Computed values

## MgSiF6 in #163
r²SCAN results
theoretical density: 3.36 g/cm³
energy above the convex hull of competing phases: 22 meV/atom
cohesive energy: 5.05 eV/atom

## Mo2O5 in Cccm
r²SCAN+U, by a search for non-collinear orders results
net magnetisation with non-collinear spins allowed: 0.00 μB per formula unit